At the DFT-r2SCAN level, BaU2O7 (space group I41/amd) shows a volume of 15.4 Å³/atom.

According to r²SCAN+U, Li₄CrSbO₆ (space group C2) has a volume of 9.2 Å³/atom.

At the DFT-r2SCAN level, Sc₃PbC (space group Pm3̄m) shows a volume of 18.8 Å³/atom.

According to r²SCANh, tetragonal caesium azide has a volume of 21.8 Å³/atom.

According to HSE06+D3, Ga₃SiCN₃ (space group P3m1) has a volume of 10.8 Å³/atom.

According to r²SCAN+rVV10, Ta₃Te₂ (space group I4/mmm) has a volume of 22.3 Å³/atom.

According to r²SCAN+rVV10, TeSe5 (space group C2) has a volume of 27.9 Å³/atom.

According to DFT-HSE06, CuAl₂PSe₂ (space group I4̄m2) has a volume of 21.4 Å³/atom.